Calculated properties

We ran PET-OMat-S (machine-learned potential) on calcium telluride (CaTe) (P6₃/mmc) and found that its wavenumber of the lowest-lying optical phonon at the Brillouin zone centre (negative if imaginary) is 79.64 cm^-1.